Compound; Space group; Functional; Result
InAlGa3BP6; Cm, No. 8; HSE06; "calculated density 3.861 g/cm^3; average nearest-neighbour interatomic distance 2.246 Å; lattice parameter along the a axis 19.88 Å; length of lattice vector b 3.799 Å; lattice parameter c 6.610 Å; angle β between the conventional lattice vectors a and c 109.3 °"
Nb4Co4Ga2SbAs; I-4, No. 82; HSE06; "calculated density 8.432 g/cm^3; average nearest-neighbour interatomic distance 2.441 Å; lattice parameter along the a axis 5.706 Å; lattice parameter c 11.41 Å; avg. distance from Sb to its 4 NNs 2.489 Å; avg. distance from As to its 4 NNs 2.411 Å"